Q: What does DFT (PBEsol) give for monoclinic Ag1 Cu1 Hg1 S4 Si1 (space group Pc)?
A: The effective mass of electrons is 0.14 mₑ.

Q: What does DFT (PBEsol) give for orthorhombic Ag2 Ge1 S2 Te1 (space group Cmc2<sub>1</sub>)?
A: The atomic volume is 24 Å3/atom.

Q: What does HSE06 hybrid DFT give for the (10-10) surface of Mg3RuPd2Sn3 (space group P-62m) (13.1 Å film)?
A: The work function Φ is 4.4 eV.

Task: estimate the DFT (PBEsol) result for a substitutional In impurity at the Pd site (next to 4 Ag and 8 Pd) in monoclinic Ag1 Pd4 (space group C2/m) (1/28 substitution) (remark: doubtful: it relaxed to a cell whose proportions differ from the given one's by over 8%).
Answer: energy of substitution -1.8 eV